Calculated properties

| compound | symmetry | system | method | remark | result |
|---|---|---|---|---|---|
| In2AlGaB2As6 | No. 1 | - | optB88-vdW | doubtful: it includes the strain energy of another functional's geometry | formation energy per atom -0.07 eV atom⁻¹ |
| LaTeBr | P4/nmm | - | MS1 | - | mean atomic volume 31.2 Å³ per atom |
| MgRh2AgB | No. 123 | - | DFT (r2SCAN) | - | calculated energy gap 0.00 eV |
| Li2HgBr4 | No. 121 | at 1.5 GPa | DFT (r2SCAN) | - | lattice parameter a 5.743 angstrom; c 11.36 angstrom; ρ 4.735 g/cc; average nearest-neighbor distance 2.501 angstrom; d_min(Li–first shell) 2.478 angstrom; longest Li bond length in the first coordination shell 2.478 angstrom |